Computed values

the PbCdZn₂Se₄ (100) surface (space group I-4) (9.2 Å thick) was studied in HISS, where its ionization potential (IP) equals 6.37 eV.

the Sc₂MoO₆ (001) surface (space group P4₂/mnm) (13.9 Å thick) was studied in SCAN+rVV10, where its ionization potential (IP) equals 4.61 eV.

A sheet of TlAsS₂ (space group P-1) (1-layer slab) was studied in rev-vdW-DF2, where its ionization potential (IP) equals 5.06 eV.

Within r²SCAN, the Fr₂NaInF₆ (110) surface (space group Fm-3m) (6.4 Å thick) is found to have an ionization potential (IP) of 7.78 eV.

A sheet of titanium dibromide (space group C2/m) (1-layer slab) was studied in HSE06+D3, where its ionization potential (IP) equals 4.82 eV.

Within HISS, the PbSnPo₂ (11-20) surface (space group R-3m) (4.6 Å thick) is found to have an ionization potential (IP) of 4.74 eV.

Within HISS, the ordered MgS₀.₈Se₀.₂ (100) surface (space group I4/mmm) (3.7 Å thick) is found to have an ionization potential (IP) of 6.01 eV.

Within LDA, the (11-20) surface of SrPtTeO6 (space group P312) (7.9 Å film) is found to have an ionization potential (IP) of 6.01 eV.

A sheet of matlockite-type bismuth oxybromide (1-layer slab) was studied in mTASK, where its ionization potential (IP) equals 7.67 eV. In experiments on BiOBr (P4/nmm), the ionisation energy is 5.94 eV (as-prepared powder, UPS).

Within PBEsol, the YLuO₃ (11-20) surface (space group R3c) (11.4 Å thick) is found to have an ionization potential (IP) of 5.60 eV.

A sheet of NbTeI₃ (space group P2/c) (1-layer slab) was studied in HSE06+D3(BJ), where its ionization potential (IP) equals 5.73 eV.

Within r2SCAN+D3(BJ), a sheet of CdSn₅O₆ (space group Pm) (number of layers: 2) (remark: doubtful) is found to have an ionization potential (IP) of 3.96 eV.